Computed values

## monoclinic Li₂V₄O₁₁ in C2, no. 5
r2SCAN+D4 results
density: 3.41 g/cm³
energy above competing phases: 4 meV/atom

## Ho3TlN in Pm-3m
DFT-r2SCAN results
density: 11.01 g/cm³
energy above competing phases: -81 meV/atom
states at Fermi level: 0.36 per eV per atom

## hexagonal NbCrGe in P6̄2m, no. 189, non-spin-polarized
r2SCAN+rVV10 results
density: 8.32 g/cm³
cohesive energy: 5.11 eV/atom
states at Fermi level: 0.533 per eV per atom

## trigonal CsTh₃Te₆ in P3̄1m, no. 162
r2SCAN+rVV10 results
density: 5.43 g/cm³
energy above competing phases: 100 meV/atom
cohesive energy: 4.81 eV/atom
states at Fermi level: 0.69 per eV per atom

## Ag2HgSiS4 in I-42m
DFT-r2SCAN results
density: 5.30 g/cm³
energy above competing phases: 10 meV/atom
cohesive energy: 3.25 eV/atom

## cubic HfZr₃O in Pm3̄m, no. 221
DFT-PBEsol results
density: 8.62 g/cm³
energy above competing phases: 14 meV/atom
states at Fermi level: 0.70 per eV per atom

## rhombohedral Sc₅Zr₃N₈ in R3̄m, no. 166
DFT-r2SCAN results
density: 5.46 g/cm³
energy above competing phases: 3 meV/atom
cohesive energy: 6.84 eV/atom
states at Fermi level: 0.21 per eV per atom

## hexagonal Sr₃AsP₂ in P6̄2m, no. 189
r2SCAN+rVV10 results
density: 3.82 g/cm³
energy above competing phases: 10 meV/atom
cohesive energy: 3.93 eV/atom

## monoclinic MgPd₃Sn in C2/c, no. 15
DFT-r2SCAN results
density: 9.43 g/cm³
energy above competing phases: 33 meV/atom
cohesive energy: 4.05 eV/atom
states at Fermi level: 0.31 per eV per atom

## rhombohedral Al₈BC₅ in R3̄m, no. 166
r2SCAN+rVV10 results
density: 2.90 g/cm³
energy above competing phases: 59 meV/atom
cohesive energy: 5.51 eV/atom
states at Fermi level: 0.23 per eV per atom

## orthorhombic Sc₄C₂S in Cmcm, no. 63
DFT-r2SCAN results
density: 3.61 g/cm³
energy above competing phases: 52 meV/atom
cohesive energy: 5.99 eV/atom
states at Fermi level: 0.36 per eV per atom

## InSn2S4 in Cmmm
DFT-r2SCAN results
density: 4.71 g/cm³
energy above competing phases: 58 meV/atom
cohesive energy: 3.49 eV/atom
states at Fermi level: 0.26 per eV per atom

## orthorhombic Nd₂Rh₃Pb₅ in Cmc2₁, no. 36
DFT-r2SCAN results
density: 11.57 g/cm³
energy above competing phases: -13 meV/atom
states at Fermi level: 0.55 per eV per atom

## Tm4Mo4O11 in Pbam
r2SCANh results
density: 8.96 g/cm³
energy above competing phases: -46 meV/atom

## pyrochlore Bi₂Ru₂O₇
DFT-PBEsol results
density: 9.03 g/cm³
energy above competing phases: -6 meV/atom
states at Fermi level: 0.16 per eV per atom

## cubic Mg₂Ge₃O₈ in P4₃32, no. 212, non-spin-polarized
DFT-r2SCAN results
density: 4.67 g/cm³
cohesive energy: 5.09 eV/atom

## monoclinic La₄Cu₃MoO₁₂ in P2₁/m, no. 11
r2SCAN+U results
density: 5.75 g/cm³
energy above competing phases: 16 meV/atom

## orthorhombic NbMnB₃ in Cmcm, no. 63
DFT-r2SCAN results
density: 6.66 g/cm³
energy above competing phases: 3 meV/atom
cohesive energy: 6.27 eV/atom
states at Fermi level: 0.27 per eV per atom

## cubic Ta in Im3̄m, no. 229
DFT-r2SCAN results
density: 16.65 g/cm³
energy above competing phases: 9 meV/atom
cohesive energy: 7.96 eV/atom
states at Fermi level: 1.23 per eV per atom
expt.: density 16600 kg/m³ (at STP), cohesive energy 782 kJ/mol (atomisation enthalpy)

## triclinic AgFeV₂O₇ in P1̄, no. 2
r2SCAN+U results
density: 4.42 g/cm³
energy above competing phases: -3 meV/atom

## monoclinic Cd₂Ge₃O₈ in C2/m, no. 12
DFT-r2SCAN results
density: 6.41 g/cm³
energy above competing phases: -4 meV/atom
cohesive energy: 4.50 eV/atom

## monoclinic Na₆Tl₃In in P2₁/m, no. 11
DFT-r2SCAN results
density: 5.16 g/cm³
energy above competing phases: 32 meV/atom
cohesive energy: 1.65 eV/atom
states at Fermi level: 0.40 per eV per atom

## Cu2SnTeS2 in Cmc21
r2SCAN+rVV10 results
density: 5.45 g/cm³
energy above competing phases: 54 meV/atom
cohesive energy: 3.70 eV/atom

## hexagonal Lu₂Ni₁₂As₇ in P6̄, no. 174
DFT-r2SCAN results
density: 9.35 g/cm³
energy above competing phases: -6 meV/atom
cohesive energy: 4.54 eV/atom
states at Fermi level: 0.52 per eV per atom